Relaxed structures from a DFT study of AlH3(N(CH3)3) adsorbed on Al/Ir-terminated IrAl(110) precovered with 9.8 F per nm²

They can include metastable forms and reference structures, such as a clean host or a free molecule. Learned potentials proposed many of the starting structures, and made any amorphous part.

A slab (Al33C3F10H12Ir32N), relaxed in rev-vdW-DF2 with the first 32 atoms held:
91
Lattice="10.4141 0 0 -3.4714 9.8185 0 0 0 25" pbc="T T F"
Ir 0.868 1.227 6
Al 3.471 1.227 6
Ir 6.075 1.227 6
Al 8.678 1.227 6
Al 0 3.682 6
Ir 2.603 3.682 6
Al 5.207 3.682 6
Ir 7.81 3.682 6
Ir -0.868 6.136 6
Al 1.736 6.136 6
Ir 4.339 6.136 6
Al 6.943 6.136 6
Al -1.736 8.591 6
Ir 0.868 8.591 6
Al 3.471 8.591 6
Ir 6.075 8.591 6
Al 0 0 8.126
Ir 2.603 0 8.126
Al 5.207 0 8.126
Ir 7.81 0 8.126
Ir -0.868 2.455 8.126
Al 1.736 2.455 8.126
Ir 4.339 2.455 8.126
Al 6.943 2.455 8.126
Al -1.736 4.909 8.126
Ir 0.868 4.909 8.126
Al 3.471 4.909 8.126
Ir 6.075 4.909 8.126
Ir -2.603 7.364 8.126
Al 0 7.364 8.126
Ir 2.603 7.364 8.126
Al 5.207 7.364 8.126
Ir 0.888 1.193 10.22
Al 3.453 1.267 10.223
Al -0.003 3.671 10.218
Ir 2.563 3.71 10.216
Al 5.2 3.686 10.173
Ir 7.797 3.667 10.227
Ir 4.319 6.148 10.222
Ir -0.919 6.169 10.181
Al 1.714 6.158 10.235
Ir 0.833 8.639 10.192
Al 3.493 8.566 10.205
Ir 6.106 8.577 10.22
Ir 6.092 1.222 10.254
Al 8.691 1.232 10.288
Al 6.923 6.125 10.275
Al -1.74 8.582 10.299
Ir -0.914 2.621 12.22
Ir 4.191 2.618 12.163
Ir 5.879 4.951 12.192
Ir 0.611 5.059 12.15
Ir 2.413 7.541 12.171
Ir 4.271 9.735 12.202
Ir 2.592 0.147 12.361
Ir 7.828 7.24 12.387
Al 5.136 0.106 12.479
Al 10.38 0.064 12.475
Al 6.997 2.387 12.56
Al 3.294 4.991 12.576
Al -0.031 7.416 12.716
Al 8.606 4.868 13.284
H 3.28 0.137 13.846
F 5.721 1.424 13.752
Al 2.197 2.403 13.764
Al 5.389 6.794 13.802
F 7.057 3.718 13.868
F 2.121 4.275 13.914
F 3.557 6.366 13.903
F 4.962 8.501 13.935
F 0.445 2.346 13.985
H 7.525 7.211 14.02
H -3.362 9.718 14.219
Al -1.845 8.778 14.364
F -0.307 7.702 14.554
F -1.346 5.033 14.903
F 2.746 2.086 15.337
F 5.77 6.365 15.389
N -1.908 8.909 16.369
H 3.178 0.476 16.538
H 0.785 1.07 16.458
H -1.521 6.814 16.549
H 6.491 9.588 16.454
H 7.165 7.256 16.595
H 0.169 8.558 16.661
C 0.534 0.07 16.831
C -2.244 7.552 16.916
C -0.577 9.312 16.929
H 0.521 0.076 17.931
H -2.202 7.602 18.015
H -0.668 9.361 18.026

A slab (Al33C3F10H12Ir32N), relaxed in rev-vdW-DF2 with the first 32 atoms held:
91
Lattice="10.4141 0 0 -3.4714 9.8185 0 0 0 25" pbc="T T F"
Ir 0.868 1.227 6
Al 3.471 1.227 6
Ir 6.075 1.227 6
Al 8.678 1.227 6
Al 0 3.682 6
Ir 2.603 3.682 6
Al 5.207 3.682 6
Ir 7.81 3.682 6
Ir -0.868 6.136 6
Al 1.736 6.136 6
Ir 4.339 6.136 6
Al 6.943 6.136 6
Al -1.736 8.591 6
Ir 0.868 8.591 6
Al 3.471 8.591 6
Ir 6.075 8.591 6
Al 0 0 8.126
Ir 2.603 0 8.126
Al 5.207 0 8.126
Ir 7.81 0 8.126
Ir -0.868 2.455 8.126
Al 1.736 2.455 8.126
Ir 4.339 2.455 8.126
Al 6.943 2.455 8.126
Al -1.736 4.909 8.126
Ir 0.868 4.909 8.126
Al 3.471 4.909 8.126
Ir 6.075 4.909 8.126
Ir -2.603 7.364 8.126
Al 0 7.364 8.126
Ir 2.603 7.364 8.126
Al 5.207 7.364 8.126
Al 3.498 1.221 10.234
Ir 6.097 1.203 10.209
Al -0.02 3.703 10.199
Al 5.203 3.671 10.166
Ir 7.802 3.68 10.196
Ir 4.34 6.12 10.214
Al 6.939 6.126 10.225
Ir -0.914 6.173 10.185
Ir 0.829 8.603 10.208
Al 3.46 8.6 10.204
Ir 6.12 8.571 10.204
Ir 0.898 1.218 10.258
Al 8.682 1.242 10.256
Ir 2.589 3.67 10.296
Al 1.737 6.166 10.255
Al -1.735 8.581 10.295
Ir 6.085 4.822 12.121
Ir 4.548 2.372 12.162
Ir 9.487 2.6 12.187
Ir 0.706 5.003 12.169
Ir 2.761 7.399 12.199
Ir 4.49 9.662 12.16
Ir 2.734 0.007 12.339
Ir 7.822 7.168 12.37
Al 3.38 4.978 12.548
Al -3.446 9.784 12.496
Al 1.843 2.455 12.582
Al 0.116 7.403 12.655
Al 7.036 2.313 12.776
Al 5.242 7.304 13.143
Al 8.684 4.825 13.317
F 2.877 3.615 13.739
Al 4.97 0.469 13.824
H 2.476 0.545 13.871
F 0.656 2.298 13.898
F 4.612 5.554 13.861
F 7.184 3.74 14.009
H 7.472 7.056 13.984
F 2.072 8.617 13.972
F 6.761 1.047 14.123
H -3.295 9.63 14.213
Al -1.798 8.635 14.337
F -0.277 7.596 14.496
F 5.162 7.922 14.73
F -1.179 5.047 14.906
F 4.359 0.851 15.361
H 0.337 0.783 16.146
H 2.096 1.093 16.328
H 6.435 8.281 16.329
N -1.922 8.857 16.331
H 7.599 6.945 16.596
C 1.255 0.468 16.656
H 0.165 9.064 16.705
C 7.371 7.997 16.822
H -0.471 7.393 16.861
C -0.674 8.452 17.052
H 1.128 0.566 17.745
H 7.28 8.121 17.913
H -0.836 8.613 18.13

A slab (Al33C3F10H12Ir32N), relaxed in rev-vdW-DF2 with the first 32 atoms held:
91
Lattice="10.4141 0 0 -3.4714 9.8185 0 0 0 25" pbc="T T F"
Ir 0.868 1.227 6
Al 3.471 1.227 6
Ir 6.075 1.227 6
Al 8.678 1.227 6
Al 0 3.682 6
Ir 2.603 3.682 6
Al 5.207 3.682 6
Ir 7.81 3.682 6
Ir -0.868 6.136 6
Al 1.736 6.136 6
Ir 4.339 6.136 6
Al 6.943 6.136 6
Al -1.736 8.591 6
Ir 0.868 8.591 6
Al 3.471 8.591 6
Ir 6.075 8.591 6
Al 0 0 8.126
Ir 2.603 0 8.126
Al 5.207 0 8.126
Ir 7.81 0 8.126
Ir -0.868 2.455 8.126
Al 1.736 2.455 8.126
Ir 4.339 2.455 8.126
Al 6.943 2.455 8.126
Al -1.736 4.909 8.126
Ir 0.868 4.909 8.126
Al 3.471 4.909 8.126
Ir 6.075 4.909 8.126
Ir -2.603 7.364 8.126
Al 0 7.364 8.126
Ir 2.603 7.364 8.126
Al 5.207 7.364 8.126
Al 3.49 1.23 10.211
Ir 6.078 1.233 10.213
Al -0.026 3.686 10.208
Al 5.208 3.7 10.169
Ir 7.788 3.679 10.228
Ir -0.925 6.162 10.176
Al 1.709 6.156 10.224
Ir 4.312 6.161 10.223
Ir 0.832 8.624 10.168
Al 3.475 8.591 10.216
Ir 6.108 8.591 10.21
Ir 0.896 1.208 10.279
Al 8.661 1.232 10.283
Ir 2.582 3.685 10.259
Al 6.923 6.134 10.269
Al -1.716 8.589 10.31
Ir 4.331 2.554 12.124
Ir 9.483 2.598 12.214
Ir 0.657 5.037 12.157
Ir 5.885 4.983 12.195
Ir 2.375 7.545 12.164
Ir 4.144 9.801 12.211
Ir 2.845 0.036 12.351
Ir -2.514 7.198 12.366
Al 6.806 9.771 12.368
Al 7.024 2.437 12.637
Al 1.774 2.473 12.595
Al 3.35 5.095 12.558
Al -0.006 7.356 12.872
Al -1.713 4.849 13.33
Al 5.25 0.008 13.365
F 2.544 3.882 13.739
H 2.678 0.561 13.912
F 5.675 1.841 13.877
F 0.628 2.253 13.934
F 7.112 3.907 13.888
Al 5.34 6.762 13.871
F 4.963 8.478 13.887
F 3.547 6.294 14.033
H 7.475 7.226 13.97
H -3.364 9.764 14.027
Al -1.891 8.795 14.288
F -0.416 7.726 14.667
F -1.176 5.005 14.929
F 1.813 9.364 14.996
F 5.868 6.477 15.45
H -0.12 0.871 16.029
H 2.249 1.221 16.193
N -2.16 9.127 16.247
H 6.128 9.05 16.248
H -0.095 9.657 16.417
C 6.926 9.735 16.559
C 2.393 0.248 16.684
H 7.608 7.141 16.676
H -1.043 7.408 16.841
C -2.032 7.842 17.012
H 10.333 0.087 17.645
H 2.328 0.386 17.775
H -2.166 8.062 18.082

A slab (Al33C3F10H12Ir32N), relaxed in rev-vdW-DF2 with the first 32 atoms held:
91
Lattice="10.4141 0 0 -3.4714 9.8185 0 0 0 25" pbc="T T F"
Ir 0.868 1.227 6
Al 3.471 1.227 6
Ir 6.075 1.227 6
Al 8.678 1.227 6
Al 0 3.682 6
Ir 2.603 3.682 6
Al 5.207 3.682 6
Ir 7.81 3.682 6
Ir -0.868 6.136 6
Al 1.736 6.136 6
Ir 4.339 6.136 6
Al 6.943 6.136 6
Al -1.736 8.591 6
Ir 0.868 8.591 6
Al 3.471 8.591 6
Ir 6.075 8.591 6
Al 0 0 8.126
Ir 2.603 0 8.126
Al 5.207 0 8.126
Ir 7.81 0 8.126
Ir -0.868 2.455 8.126
Al 1.736 2.455 8.126
Ir 4.339 2.455 8.126
Al 6.943 2.455 8.126
Al -1.736 4.909 8.126
Ir 0.868 4.909 8.126
Al 3.471 4.909 8.126
Ir 6.075 4.909 8.126
Ir -2.603 7.364 8.126
Al 0 7.364 8.126
Ir 2.603 7.364 8.126
Al 5.207 7.364 8.126
Ir 0.916 1.187 10.202
Al 3.481 1.241 10.217
Ir 6.074 1.245 10.213
Al 0.013 3.661 10.195
Ir 2.609 3.686 10.2
Al 5.207 3.698 10.167
Ir -0.901 6.141 10.244
Al 6.91 6.142 10.233
Ir 4.311 6.167 10.215
Ir 0.823 8.61 10.191
Al 3.475 8.587 10.213
Ir 6.12 8.581 10.216
Al 8.668 1.2 10.252
Ir 7.813 3.7 10.289
Al 1.725 6.127 10.256
Al -1.725 8.593 10.297
Ir 4.338 2.535 12.118
Ir -0.734 2.382 12.157
Ir 0.911 4.771 12.185
Ir 5.868 4.992 12.166
Ir 2.428 7.523 12.172
Ir 4.174 9.787 12.207
Ir 7.714 7.324 12.344
Ir 2.725 0.122 12.359
Al 7.027 2.389 12.55
Al 6.859 9.787 12.532
Al 8.568 4.892 12.61
Al -0.021 7.376 12.589
Al 3.376 5.047 12.749
Al 1.719 2.474 13.221
Al 5.213 0.024 13.278
F 7.497 3.769 13.754
Al 5.441 6.892 13.818
F 5.792 1.819 13.87
F -0.637 5.042 13.907
H 7.909 6.812 13.885
H 2.801 0.448 13.972
F 3.172 3.61 13.969
F 4.899 8.57 13.964
F 3.641 6.325 14.095
H -3.306 9.737 14.241
Al -1.854 8.695 14.318
F -0.331 7.616 14.437
F 1.147 2.229 14.814
F 1.779 9.335 14.897
F 6.027 6.565 15.377
N -1.951 8.828 16.313
H 0.057 0.551 16.356
H 2.407 0.941 16.357
H 0.11 9.396 16.384
H 6.344 8.699 16.472
H 7.892 6.799 16.615
H -0.75 7.101 16.657
C -3.262 9.372 16.784
C -0.859 9.756 16.752
C -1.733 7.487 16.945
H -3.237 9.438 17.883
H -0.851 9.793 17.853
H -1.779 7.605 18.038

A slab (Al33C3F10H12Ir32N), relaxed in rev-vdW-DF2 with the first 32 atoms held:
91
Lattice="10.4141 0 0 -3.4714 9.8185 0 0 0 27.5" pbc="T T F"
Ir 0.868 1.227 6
Al 3.471 1.227 6
Ir 6.075 1.227 6
Al 8.678 1.227 6
Al 0 3.682 6
Ir 2.603 3.682 6
Al 5.207 3.682 6
Ir 7.81 3.682 6
Ir -0.868 6.136 6
Al 1.736 6.136 6
Ir 4.339 6.136 6
Al 6.943 6.136 6
Al -1.736 8.591 6
Ir 0.868 8.591 6
Al 3.471 8.591 6
Ir 6.075 8.591 6
Al 0 0 8.126
Ir 2.603 0 8.126
Al 5.207 0 8.126
Ir 7.81 0 8.126
Ir -0.868 2.455 8.126
Al 1.736 2.455 8.126
Ir 4.339 2.455 8.126
Al 6.943 2.455 8.126
Al -1.736 4.909 8.126
Ir 0.868 4.909 8.126
Al 3.471 4.909 8.126
Ir 6.075 4.909 8.126
Ir -2.603 7.364 8.126
Al 0 7.364 8.126
Ir 2.603 7.364 8.126
Al 5.207 7.364 8.126
Ir 0.845 1.249 10.184
Al 3.489 1.209 10.224
Al 8.664 1.239 10.244
Ir 6.072 1.256 10.232
Al 0.006 3.694 10.244
Ir 2.582 3.689 10.213
Ir 7.795 3.673 10.21
Al 1.756 6.119 10.22
Al 6.929 6.147 10.241
Ir -0.887 6.159 10.181
Ir 4.339 6.163 10.231
Al -1.73 8.606 10.244
Ir 0.844 8.6 10.212
Ir 6.058 8.584 10.217
Al 5.179 3.696 10.259
Al 3.443 8.609 10.256
Ir 7.684 0.052 12.234
Ir 2.399 0.218 12.186
Ir 4.117 2.564 12.202
Ir 9.447 2.559 12.215
Ir 5.959 4.952 12.236
Ir 0.674 5.124 12.18
Ir 2.381 7.475 12.193
Ir 7.715 7.465 12.214
Al 10.303 0.054 12.382
Al 8.575 4.964 12.355
Al 6.787 2.334 12.735
Al 5.046 7.239 12.692
Al 1.689 2.73 12.805
Al -0.045 7.645 12.798
Al 3.893 4.596 13.785
Al 2.158 9.508 13.797
F 5.393 1.52 13.919
F 7.046 3.63 13.939
F 2.053 4.33 13.929
F 3.662 6.436 13.893
F 5.313 8.537 13.897
F 0.318 9.232 13.925
F 0.502 2.181 14.005
F -1.208 7.064 14.009
F 4.383 4.23 15.341
F 2.662 9.069 15.324
H 6.939 7.043 15.441
H 6.386 5.434 16.041
C 6.949 6.348 16.292
H 4.954 8.158 16.319
H 7.992 6.093 16.523
H -3.012 9.466 16.512
H 4.347 6.554 16.852
C 4.945 7.434 17.143
N 6.337 7.02 17.467
Al -2.963 8.673 17.924
H 4.496 7.907 18.025
H -1.536 8.01 18.298
H 5.724 5.183 18.358
C 6.322 6.075 18.611
H 7.35 5.774 18.847
H 6.624 9.308 19.155
H 5.885 6.575 19.485

A slab (Al32F10Ir32), relaxed in rev-vdW-DF2 with the first 32 atoms held:
74
Lattice="10.4141 0 0 -3.4714 9.8185 0 0 0 25" pbc="T T F"
Ir 0.868 1.227 6
Al 3.471 1.227 6
Ir 6.075 1.227 6
Al 8.678 1.227 6
Al 0 3.682 6
Ir 2.603 3.682 6
Al 5.207 3.682 6
Ir 7.81 3.682 6
Ir -0.868 6.136 6
Al 1.736 6.136 6
Ir 4.339 6.136 6
Al 6.943 6.136 6
Al -1.736 8.591 6
Ir 0.868 8.591 6
Al 3.471 8.591 6
Ir 6.075 8.591 6
Al 0 0 8.126
Ir 2.603 0 8.126
Al 5.207 0 8.126
Ir 7.81 0 8.126
Ir -0.868 2.455 8.126
Al 1.736 2.455 8.126
Ir 4.339 2.455 8.126
Al 6.943 2.455 8.126
Al -1.736 4.909 8.126
Ir 0.868 4.909 8.126
Al 3.471 4.909 8.126
Ir 6.075 4.909 8.126
Ir -2.603 7.364 8.126
Al 0 7.364 8.126
Ir 2.603 7.364 8.126
Al 5.207 7.364 8.126
Ir 0.874 1.234 10.193
Ir 6.086 1.229 10.238
Al 0.022 3.68 10.204
Ir 2.591 3.699 10.209
Al 5.21 3.681 10.185
Ir 4.306 6.147 10.216
Ir -0.904 6.153 10.23
Al -1.737 8.589 10.236
Ir 0.835 8.616 10.202
Al 3.474 8.565 10.218
Ir 6.056 8.598 10.18
Al 3.439 1.241 10.273
Al 8.672 1.238 10.277
Ir 7.813 3.679 10.251
Al 1.726 6.149 10.251
Al 6.919 6.143 10.25
Ir 2.446 0.075 12.248
Ir -0.859 2.592 12.206
Ir 4.203 2.617 12.181
Ir 0.677 5.006 12.174
Ir 5.868 5.001 12.175
Ir 7.573 7.49 12.209
Ir 2.384 7.554 12.195
Ir 4.232 9.769 12.209
Al 10.326 0.084 12.383
Al 5.096 0.156 12.482
Al 6.998 2.419 12.596
Al 8.5 4.936 12.656
Al 3.322 5.011 12.663
Al -0.14 7.349 12.76
F 5.777 1.589 13.776
Al 2.225 2.289 13.806
F 7.324 3.866 13.808
Al 5.471 6.997 13.799
F 2.136 4.202 13.941
F -1.534 6.272 13.87
F 3.659 6.405 13.932
F 0.465 2.207 13.997
F -0.202 8.577 14.031
F 4.942 8.669 14.032
F 6.119 6.459 15.236
F 2.917 1.86 15.258
